1. NdPaO4 (R-3m): r²SCAN shifted to the HSE06 gap (remark: 4f levels left out) photon energy at which the direct absorption coefficient reaches 1 μm⁻¹ 5.24 eV, computed onset energy in excess of the band gap E_g 0.24 eV, photon energy at which the direct absorption coefficient reaches 10 μm⁻¹ 5.41 eV, direct contribution to the absorption coefficient at 589 nm 0.00 per μm, ideal solar cell efficiency for a 0.5 μm thick absorber with direct absorption only 0.0 %
2. monoclinic HoRbP4O12 (P2_1/c): r²SCAN shifted to the HSE06 gap (remark: 4f levels left out) photon energy at which the direct absorption coefficient reaches 1 μm⁻¹ 8.33 eV, computed onset energy in excess of the band gap E_g 0.76 eV, photon energy at which the direct absorption coefficient reaches 10 μm⁻¹ 8.68 eV, direct contribution to the absorption coefficient at 589 nm 0.00 per μm, ideal solar cell efficiency for a 0.5 μm thick absorber with direct absorption only 0.0 %
3. tetragonal Fr5HBr4 (I4/mmm): r²SCAN+rVV10 shifted to the HSE06 gap photon energy at which the direct absorption coefficient reaches 1 μm⁻¹ 3.66 eV, computed onset energy in excess of the band gap E_g 0.31 eV, photon energy at which the direct absorption coefficient reaches 10 μm⁻¹ 4.64 eV, direct contribution to the absorption coefficient at 589 nm 0.00 per μm, ideal solar cell efficiency for a 0.5 μm thick absorber with direct absorption only 0.6 %
4. triclinic C18H36F6N4NiO6S4 (P-1): r²SCAN+rVV10 shifted to the HSE06 gap photon energy at which the direct absorption coefficient reaches 1 μm⁻¹ 4.30 eV, computed onset energy in excess of the band gap E_g 0.27 eV, photon energy at which the direct absorption coefficient reaches 10 μm⁻¹ 4.41 eV, direct contribution to the absorption coefficient at 589 nm 0.00 per μm, ideal solar cell efficiency for a 0.5 μm thick absorber with direct absorption only 0.0 %
5. orthorhombic MgGdCsS3 (Cmcm): r²SCAN+rVV10 shifted to the HSE06 gap photon energy at which the direct absorption coefficient reaches 1 μm⁻¹ 3.93 eV, computed onset energy in excess of the band gap E_g 0.10 eV, photon energy at which the direct absorption coefficient reaches 10 μm⁻¹ 4.08 eV, direct contribution to the absorption coefficient at 589 nm 0.00 per μm, ideal solar cell efficiency for a 0.5 μm thick absorber with direct absorption only 0.1 %
6. C6H4BO2Br (C2/c): r²SCAN+rVV10 shifted to the HSE06 gap photon energy at which the direct absorption coefficient reaches 1 μm⁻¹ 4.76 eV, computed onset energy in excess of the band gap E_g 0.22 eV, photon energy at which the direct absorption coefficient reaches 10 μm⁻¹ 4.96 eV, direct contribution to the absorption coefficient at 589 nm 0.00 per μm, ideal solar cell efficiency for a 0.5 μm thick absorber with direct absorption only 0.0 %
7. MnPuCl5 (C2/c): r²SCAN+U+rVV10 shifted to the HSE06 gap photon energy at which the direct absorption coefficient reaches 1 μm⁻¹ 3.62 eV, computed onset energy in excess of the band gap E_g 0.32 eV, photon energy at which the direct absorption coefficient reaches 10 μm⁻¹ 5.78 eV, direct contribution to the absorption coefficient at 589 nm 0.00 per μm, ideal solar cell efficiency for a 0.5 μm thick absorber with direct absorption only 1.1 %
8. orthorhombic Cu2TlRbCl4 (I222): r²SCAN shifted to the HSE06 gap with spin–orbit coupling photon energy at which the direct absorption coefficient reaches 1 μm⁻¹ 3.92 eV, computed onset energy in excess of the band gap E_g 0.43 eV, photon energy at which the direct absorption coefficient reaches 10 μm⁻¹ 4.22 eV, direct contribution to the absorption coefficient at 589 nm 0.00 per μm, ideal solar cell efficiency for a 0.5 μm thick absorber with direct absorption only 0.4 %
9. trigonal TaPaCdO6 (P-31c): r²SCAN shifted to the HSE06 gap photon energy at which the direct absorption coefficient reaches 1 μm⁻¹ 4.95 eV, computed onset energy in excess of the band gap E_g 0.16 eV, photon energy at which the direct absorption coefficient reaches 10 μm⁻¹ 5.32 eV, direct contribution to the absorption coefficient at 589 nm 0.00 per μm, ideal solar cell efficiency for a 0.5 μm thick absorber with direct absorption only 0.0 %
10. monoclinic zirconium pyrophosphate (ZrP2O7) (P2_1/c): r²SCAN shifted to the HSE06 gap photon energy at which the direct absorption coefficient reaches 1 μm⁻¹ 6.54 eV, computed onset energy in excess of the band gap E_g 0.19 eV, photon energy at which the direct absorption coefficient reaches 10 μm⁻¹ 6.78 eV, direct contribution to the absorption coefficient at 589 nm 0.00 per μm, ideal solar cell efficiency for a 0.5 μm thick absorber with direct absorption only 0.0 %
11. NaInO2 (R-3m): r²SCAN shifted to the HSE06 gap photon energy at which the direct absorption coefficient reaches 1 μm⁻¹ 4.05 eV, computed onset energy in excess of the band gap E_g 0.45 eV, photon energy at which the direct absorption coefficient reaches 10 μm⁻¹ 4.53 eV, direct contribution to the absorption coefficient at 589 nm 0.00 per μm, ideal solar cell efficiency for a 0.5 μm thick absorber with direct absorption only 0.1 %
12. rhombohedral RhDySr3O6 (R-3c): r²SCAN shifted to the HSE06 gap (remark: 4f levels left out) photon energy at which the direct absorption coefficient reaches 1 μm⁻¹ 4.18 eV, computed onset energy in excess of the band gap E_g 0.12 eV, photon energy at which the direct absorption coefficient reaches 10 μm⁻¹ 4.40 eV, direct contribution to the absorption coefficient at 589 nm 0.00 per μm, ideal solar cell efficiency for a 0.5 μm thick absorber with direct absorption only 0.0 %